DFT (r2SCAN) predicts that interstitial S in TaHfC (space group Pnma) has a binding energy of one added S atom of 0.71 eV, a volume that one added S atom takes up of 12.5 Å³ and a change of the cell's net moment with one S atom added of 0.00 μB.